Crystal & System & Method & Remark & C_Q(²H) [MHz] & η (EFG) \\
\hline
amorphous indium gallium zinc oxide with an atomic ratio of In:Ga:Zn = 2:1:2 & H atom (of a hydroxyl; nearest O at 0.979 and 1.67 Å; its O has Zn at 1.94 Å (which has 4 O), In at 2.06 Å (5 O)) at interstitial H (charge +1; as a hydroxyl; nearest metals Zn at 2.5 Å, Zn at 2.5 Å, Zn at 2.5 Å, In at 2.6 Å and In at 2.7 Å) & LAK on r2SCAN geometries & such values missed their lab check, which had only other elements; a learned potential made the glass; the structure isn't a minimum in HSE06 & 0.240 & 0.05 \\
amorphous In-Ga-Zn oxide (In:Ga:Zn = 1:3:6) & H atom (neighbours In at 1.76 Å (which has 4 O), Zn at 1.93 Å (3 O); nearest O at 2.41 and 2.43 Å) at an O vacancy holding one H (charge -1; as H on metal; the missing O was bonded to 2 In, 1 Ga and 1 Zn; nearest metals In at 2.0 Å, Zn at 2.0 Å, Ga at 2.5 Å, In at 2.6 Å and Zn at 3.1 Å) & LAK on r2SCAN geometries & such values missed their lab check, which had only other elements; a learned potential made the glass; the structure isn't a minimum in HSE06; metals trap two of the electrons, and in HSE06 such forms are almost never as stable as charge +1; includes a lasting rearrangement of the glass & 0.064 & 0.13 \\
InGaZnO4 in the amorphous phase & H atom (neighbours Zn at 1.58 Å (which has 3 O), Zn at 1.74 Å (4 O); nearest O at 2.48 and 2.63 Å) at interstitial H (charge -1; as H on metal; nearest metals Zn at 1.6 Å, Zn at 1.7 Å, Zn at 3.0 Å, Ga at 3.1 Å and Zn at 3.2 Å) & HSE06 on r2SCAN geometries & such values missed their lab check, which had only other elements; a learned potential made the glass; usually not the lowest form at this charge & 0.080 & 0.27 \\
amorphous In-Ga-O with In:Ga = 3:1 & H atom (neighbours In at 1.89 Å (which has 5 O), In at 2.04 Å (5 O); nearest O at 2.52 and 2.67 Å) at interstitial H (charge -1; as H on metal; nearest metals In at 1.9 Å, In at 2.0 Å, Ga at 2.8 Å, Ga at 3.2 Å and In at 3.4 Å) & LAK on r2SCAN geometries & such values missed their lab check, which had only other elements; a learned potential made the glass; usually not the lowest form at this charge & 0.063 & 0.07 \\
amorphous Ga-Zn-O with Ga:Zn = 1:5 & H atom (neighbours Zn at 1.67 Å (which has 3 O), Zn at 1.68 Å (3 O); nearest O at 2.89 and 2.90 Å) at an O vacancy holding one H (charge +1; as H on metal; the missing O was bonded to 4 Zn; nearest metals Zn at 1.7 Å, Zn at 2.1 Å, Zn at 2.8 Å, Zn at 3.2 Å and Zn at 3.6 Å) & HSE06 on r2SCAN geometries & such values missed their lab check, which had only other elements; a learned potential made the glass; includes a lasting rearrangement of the glass & 0.067 & 0.41 \\
amorphous In-Ga-Zn oxide (In:Ga:Zn = 2:1:1) & H atom (neighbours Zn at 1.68 Å (which has 3 O), Zn at 1.69 Å (3 O); nearest O at 2.56 and 2.65 Å) at interstitial H (charge -1; as H on metal; nearest metals Zn at 1.7 Å, Zn at 1.7 Å, In at 2.5 Å, Ga at 3.0 Å and Zn at 3.2 Å) & HSE06 on r2SCAN geometries & such values missed their lab check, which had only other elements; a learned potential made the glass; usually not the lowest form at this charge & 0.076 & 0.24 \\
amorphous indium gallium zinc oxide with an atomic ratio of In:Ga:Zn = 5:1:6 & H atom (neighbours Ga at 1.63 Å (which has 3 O), Zn at 1.72 Å (3 O); nearest O at 2.67 and 2.69 Å) at an O vacancy holding one H (charge +1; as H on metal; the missing O was bonded to 1 In, 1 Ga and 1 Zn; nearest metals Zn at 1.8 Å, Ga at 2.0 Å, In at 2.7 Å, Zn at 3.3 Å and Zn at 3.4 Å) & r2SCAN meta-GGA & such values missed their lab check, which had only other elements; a learned potential made the glass & 0.080 & 0.23 \\
amorphous In-Ga-Zn oxide (In:Ga:Zn = 1:1:2) & H atom (of a hydroxyl; nearest O at 1.002 and 1.61 Å; its O has Zn at 1.98 Å (which has 5 O), Zn at 2.05 Å (4 O), In at 2.33 Å (6 O)) at interstitial H (charge +1; as a hydroxyl; nearest metals Zn at 2.2 Å, Zn at 2.4 Å, Zn at 2.5 Å, Ga at 2.5 Å and In at 2.7 Å) & LAK on r2SCAN geometries & such values missed their lab check, which had only other elements; a learned potential made the glass & 0.182 & 0.03 \\